Calculated properties

Li4NiSbO6 (space group C2) / r2SCAN+U / electron effective mass mn* (density of states): 11 m₀ / NC (300 K): 8.8e+20 cm⁻³ / effective mass (holes): 14 m₀ / mh* (DOS): 12 m₀ / NV (300 K): 1e+21 cm⁻³
Sr4BiO6 (space group R-3c) / r²SCAN / formation energy: -2.45 eV/atom
Tl3OsCl7 (space group Cm), recoil-free γ-ray resonance absorption by osmium-189 / r2SCAN+rVV10 / quadrupole coupling eQV_zz at the Os site: 25.39 mm/s / principal component of the electric field gradient at the osmium site: 35.6 ×10²¹ V/m² / EFG asymmetry (Os): 0.07
As2O5 (space group P212121), W on As's site, site 4a at 0.12 0.65 0.9, in equilibrium with the phases into which the crystal would decompose / r2SCAN with HSE06 band edges (remark: further charges may be stable) / formation energy at the VBM for charge state +1: -1.91 eV / formation energy at the VBM for charge state 0: 1.00 eV
(NH4)2Fe(C2O4)Cl3·2H2O (space group P2_1/m) / r2SCAN+SOC / magnetocrystalline anisotropy constant: 0.019 MJ/m³ / magnetocrystalline anisotropy energy: 0.035 meV per magnetic atom
Y3IrAgAuIn3 (space group P-6), recoil-free γ-ray resonance absorption by iridium-193 / r²SCAN / Ir quadrupole splitting: 6.70 mm/s / principal component of the electric field gradient at the iridium site: 43.5 ×10²¹ V/m² / EFG asymmetry (Ir): 0.00
NpCl3F (space group C2/m) / r2SCAN+rVV10 / E_exf: 14.5 meV/Å^2 / E_exfoliation: 64 meV atom⁻¹ / interlayer binding energy without relaxation of the isolated layer: 19.6 meV/Å^2 / depth of the monolayer valence band maximum below the vacuum level: 7.29 eV
Fe2CrSi (space group Fm-3m) / r²SCAN / computed Eg^dir: 0.42 eV
SrNiPt2Ga4 (space group R-3m) / r²SCAN / principal component of the electric field gradient at the platinum site: 3.25 ×10²¹ V/m² / EFG asymmetry (Pt): 0.00
Ga0.8125Al0.1875N/Al0.75In0.25N heterojunction grown on GaN(0001) / HSE06+SOC (remark: the electron barrier from the first layer into the second missed its lab check) / conduction-band offset (Al0.75In0.25N minus Ga0.8125Al0.1875N): -0.177 eV
antiperovskite Mg3BiN, V_{Bi} center / DD-RSH-CAM / E(2+/+) - E_VBM: 0.33 eV / E_CBM - E(2+/+): 0.79 eV / E(+/0) - E_VBM: 1.12 eV / donor ionization energy (+/0): 0.00 eV
CaIrPtAl2 (space group P4/nmm), recoil-free γ-ray resonance absorption by iridium-193 / r²SCAN / Ir quadrupole splitting: 4.74 mm/s / principal component of the electric field gradient at the iridium site: 30.8 ×10²¹ V/m² / EFG asymmetry (Ir): 0.00
Hf2TaAu (space group P4/mmm), recoil-free γ-ray resonance absorption by gold-197 / r²SCAN / Au quadrupole splitting: -2.59 mm/s / principal component of the electric field gradient at the gold site: -24.5 ×10²¹ V/m² / EFG asymmetry (Au): 0.00
SrN (space group C2/m), for T = 300 K / r²SCAN / heat-capacity-weighted anharmonic phonon linewidth as a percentage of frequency: 2.9
Rb2MgFeH6 (space group P-3m1), for T = 300 K / r²SCAN / four-phonon percentage of the total scattering rate of heat-carrying phonons: 8 / percentage of lattice thermal conductivity from wave-like tunnelling: 1
Sb(0001) bonded to YVO4(100) / r2SCAN+rVV10 (remark: this method failed a lab check: a work of adhesion's change between two substrates) / equilibrium contact angle: 63 degrees
VO(PO4) (space group P4/n), N_{O} center, 2c position, (x, y, z) = (0.25, 0.25, 0.75) / r2SCAN+rVV10 with HSE06 band edges / acceptor ionization energy (0/-): 1.22 eV / E_CBM - E(0/-): 1.88 eV
2H-MoS2, Re_{Mo}–H_{i} pair / HSE / metastable E(2+/+) - E_VBM: 0.31 eV / metastable E(+/0) - E_VBM: 0.27 eV
Sr2TiO(PO4)2 (space group Cc), H_{i} center / DD-RSH-CAM (remark: further charges may be stable) / donor ionization energy (+/0): 2.27 eV
La8IrIn3 (space group P63mc), 193Ir Mössbauer spectrum / r²SCAN / Ir quadrupole splitting: 0.08 mm/s / principal component of the electric field gradient at the iridium site: 0.49 ×10²¹ V/m² / EFG asymmetry (Ir): 0.00
Ca2B2O5 (space group P212121), electrons / HSE06+SOC / thermopower S with 1e+18 carriers/cm³ at room temperature: -411 uV/K / thermopower S with 1e+19 carriers/cm³ at room temperature: -220 uV/K / thermopower S with 1e+20 carriers/cm³ at room temperature: -74 uV/K
Ni3IrGa2 (space group P2/m), recoil-free γ-ray resonance absorption by iridium-193 / r²SCAN / Ir quadrupole splitting: -1.07 mm/s / principal component of the electric field gradient at the iridium site: -6.87 ×10²¹ V/m² / EFG asymmetry (Ir): 0.28
Hf3Fe2Ir (space group P4/mmm) / r2SCAN+SOC / local orbital moment on Fe for spin quantisation along the a axis: 0.023 Bohr magnetons
sillenite-type Bi12GeO20(100)/calcium ferrite-type SrIn2O4(001) stack / r2SCAN+rVV10 with HSE06 band edges (remark: this method missed its lab check) / conduction-band offset (Bi12GeO20 minus SrIn2O4): 0.19 eV
Y3MgIr2 (space group P4/mmm) / r²SCAN / principal component of the electric field gradient at the iridium site: -5.07 ×10²¹ V/m² / EFG asymmetry (Ir): 0.00
ordered Ge0.3125Si0.6875 (space group P1), mobile electrons / HSE06+SOC / maximum power factor divided by relaxation time at 900 K: 65 ×10¹⁰ W/(m K² s)
ScZr2Au (space group P4mm) / r²SCAN / magnitude of the Au quadrupole coupling constant: 209 MHz / highest NQR transition frequency for Au: 105 MHz
MoMnAl (space group I4mm) / r²SCAN (remark: elastically unstable) / elastic constant C11: 145 GPa / elastic constant C12: 175 GPa / elastic constant C13: 101 GPa / elastic constant C33: 237 GPa / elastic constant C44: 97.9 GPa / elastic constant C66: 109 GPa
Ti2CrSi2 (space group P4/mbm) / r²SCAN / θCW: 430 K
HfRuRhSn (space group I-4m2) / r²SCAN / elastic constant C11: 309 GPa / elastic constant C12: 153 GPa / elastic constant C13: 154 GPa / elastic constant C33: 313 GPa / elastic constant C44: 101 GPa / elastic constant C66: 142 GPa
BeCdSn2As4 (space group I-4) / r2SCAN+rVV10 and r2SCAN / m_pol (holes): 0.29 m₀
SnF4 (space group I4/mmm), Ni on Sn's site / r2SCAN+rVV10 with HSE06 band edges / E_CBM - E(-/2-): 0.67 eV